Calculated properties

Ga₃Y₄Zn [No. 25]
functional: r²SCAN
nearest neighbours (Ga–Ga): 2.60 Å
nearest neighbours (Zn–Ga): 2.62 Å
nearest neighbours (Y–Ga): 3.03 Å
nearest neighbours (Y–Zn): 3.05 Å

KS₅SiTa [No. 2]
functional: r²SCAN
nearest neighbours (Si–S): 2.10 Å
nearest neighbours (Ta–S): 2.30 Å
nearest neighbours (K–S): 3.33 Å